compound & symmetry & functional & result \\
\hline
AlRhO3 & P63/mmc & r²SCAN & static dielectric constant ε_0 10 \\
Pb3TlRb2F9 & P31m & PBEsol & net magnetic moment μ 0.0 Bohr magnetons per atom \\
Li7SbS6 & R3 & r²SCAN & calculated Kane parameter E_p for the transition across the lowest direct bandgap 0.42 eV \\
beta-cadmium oxalate & - & r²SCAN+D4 & static dielectric constant ε_0 7 \\